Calculated properties

FeNi$_{9}$Al$_{2}$ [P4/mmm, tetragonal] by DFT-r2SCAN -> principal EFG component V$_{zz}$ at the Fe site 0.54 ×10²¹ V/m², η$_{Q}$(Fe) 0.00, principal EFG component V$_{zz}$ at the Al site -0.02 ×10²¹ V/m²
HfWGa [Pmmn, orthorhombic] by DFT-r2SCAN -> closest W–Ga contact distance 2.66 Å, closest Hf–Ga contact distance 2.77 Å
C$_{7}$H$_{4}$ONBr [P2$_{1}$, monoclinic] by r2SCAN+rVV10 -> VB1–VB2 splitting 0.00 eV
C$_{6}$H$_{8}$O$_{3}$ [P2$_{1}$/c, monoclinic] by r2SCAN+rVV10 shifted to the HSE06 gap -> n(0) 1.62, optical dielectric constant 2.61, refractive index at 589 nm 1.63, zero-frequency electronic birefringence Δn(0) 0.074, birefringence Δn at 589 nm 0.078, Abbe no. 61
Rh$_{3}$Al [I4/mmm, tetragonal] by DFT-r2SCAN -> Fermi-level DOS projected onto Rh 4d orbitals (per eV per Rh atom) 0.74, Fermi-level DOS projected onto Al 3p orbitals (per eV per Al atom) 0.15
NaAgBrCl [P$\bar{6}$m2, hexagonal] by r2SCAN+rVV10 -> calculated energy band gap 2.1 eV
Cr$_{2}$AmF$_{12}$ [P$\bar{1}$, triclinic] by r2SCAN+U+rVV10 -> density of states effective mass for electrons 18 m0, N$_{C}$ (300 K) 1.9e+21 cm⁻³, E(next same-spin CB) − E(lowest CB) 0.40 eV, opposite-spin CB edge relative to the overall CB minimum 2.05 eV, effective mass (holes) 7.9 m0, effective mass of holes within the layers 9.3 m0
microcline (KAlSi$_{3}$O$_{8}$) by DFT-r2SCAN -> density of states effective mass for electrons 0.51 m0, N$_{C}$ (300 K) 9e+18 cm⁻³, energy of the next conduction band above the lowest one 2.58 eV, effective mass (holes) 6.4 m0, valence band DOS mass 8.5 m0, valence band effective density of states N$_{v}$ at room temperature 6.2e+20 cm⁻³
NaLuPdO$_{3}$ [C2/m, monoclinic] by DFT-r2SCAN -> electron occupation of the 5d subshell per lutetium atom 1.2, occupied Lu 5d band center relative to the valence band maximum -3.84 eV, electron occupation of the 4f subshell per lutetium atom 14, occupied Lu 4f band center relative to the valence band maximum -3.29 eV, electron occupation of the 4d subshell per palladium atom 8.5, occupied Pd 4d band center relative to the valence band maximum -2.63 eV
Cs3Li2CeBr8 [P-3m1] by DFT-HSE06 -> maximum absolute site-projected moment within Ce spheres 0.99 Bohr magnetons
La$_{3}$Mg$_{7}$Al$_{4}$ [C2/m, monoclinic] by DFT-r2SCAN -> elastic modulus c$_{46}$ -3.8 GPa
C$_{13}$H$_{9}$BF$_{2}$N$_{2}$O [Cc, monoclinic] by r2SCAN+rVV10 -> electron occupation of the 2p subshell per oxygen atom 4.0, occupied O 2p band center relative to the valence band maximum -5.59 eV, electron occupation of the 2p subshell per nitrogen atom 3.5, occupied N 2p band center relative to the valence band maximum -5.42 eV, electron occupation of the 2p subshell per fluorine atom 5.5, occupied F 2p band center relative to the valence band maximum -4.74 eV
Na$_{3}$Fe$_{2}$(PO$_{4}$)$_{3}$ [C2/c, monoclinic] by r2SCAN+U shifted to the HSE06 gap -> n(0) 1.71, optical dielectric constant 2.92, refractive index at 589 nm 1.75, zero-frequency electronic birefringence Δn(0) 0.032, birefringence Δn at 589 nm 0.039, Abbe no. 22
Sr2Cr2O7 [C2/m] by r2SCAN+U -> closest Cr–O contact distance 1.67 Å, closest Sr–O contact distance 2.49 Å
MgAg$_{7}$Zn$_{4}$ [P$\bar{1}$, triclinic] by DFT-r2SCAN -> elastic modulus c$_{24}$ 0.7 GPa, elastic modulus c$_{25}$ -20.7 GPa, elastic modulus c$_{26}$ 0.4 GPa, elastic modulus c$_{34}$ 3.8 GPa, elastic modulus c$_{35}$ 5.6 GPa, elastic modulus c$_{36}$ -1.0 GPa
KInSnCl$_{6}$ [P312, trigonal] by r2SCAN+rVV10 -> principal EFG component V$_{zz}$ at the K site -0.06 ×10²¹ V/m², η$_{Q}$(K) 0.00, size of the K NMR quadrupolar coupling C$_{Q}$ 0.088 MHz, highest zero-field quadrupole resonance frequency of the K nuclei 0.044 MHz, principal EFG component V$_{zz}$ at the In site 0.073 ×10²¹ V/m², η$_{Q}$(In) 0.00
CuPd$_{3}$Se$_{6}$ [R3, rhombohedral] by DFT-r2SCAN -> Fermi-level DOS projected onto Cu 3d orbitals (per eV per Cu atom) 0.29, Fermi-level DOS projected onto Pd 4d orbitals (per eV per Pd atom) 0.38, Fermi-level DOS projected onto Se 4p orbitals (per eV per Se atom) 0.51
La$_{4}$PdAu [P4/mcc, tetragonal] by DFT-r2SCAN -> Fermi-level density of states g(E$_{F}$) in the presence of SOC 0.67 per eV per atom
La$_{3}$SbPO [P2$_{1}$/m, monoclinic] by r2SCAN+rVV10 -> Fermi-level DOS projected onto La 5d orbitals (per eV per La atom) 0.62, Fermi-level DOS projected onto La 4f orbitals (per eV per La atom) 0.057, Fermi-level DOS projected onto Sb 5s orbitals (per eV per Sb atom) 0.004, Fermi-level DOS projected onto Sb 5p orbitals (per eV per Sb atom) 0.090, Fermi-level DOS projected onto P 3p orbitals (per eV per P atom) 0.051, Fermi-level DOS projected onto O 2p orbitals (per eV per O atom) 0.044
Li2V2(PO4)3 [P21/c] by r2SCAN+U -> valence band effective density of states N$_{v}$ at room temperature 8.9e+20 cm⁻³, splitting between the top valence band and the next same-spin band 0.00 eV, energy distance to the opposite-spin VBM 1.59 eV
ScNbCo$_{2}$Bi$_{2}$ [Pmn2$_{1}$, orthorhombic] by DFT-r2SCAN -> density of states effective mass for electrons 2.8 m0, N$_{C}$ (300 K) 1.2e+20 cm⁻³, energy of the next conduction band above the lowest one 0.00 eV, effective mass (holes) 1.0 m0, valence band DOS mass 1.7 m0, valence band effective density of states N$_{v}$ at room temperature 5.6e+19 cm⁻³
CoNi$_{3}$ [I4/mmm, tetragonal] by DFT-r2SCAN -> DOS at the Fermi level 0.93 per eV per atom
GaSnPo [R$\bar{3}$m, rhombohedral] by r2SCAN+rVV10 -> ΔH$_{f}$ -0.1 eV per atom
Sc$_{2}$SbTe [R$\bar{3}$m, rhombohedral] by r2SCAN+rVV10 -> DOS at the Fermi level 0.52 per eV per atom